Calculated properties

Compound; Symmetry; Functional; Theoretical band-gap energy [eV]
CaFe3O4; Pm-3m, #221; DFT-PBEsol; 0.00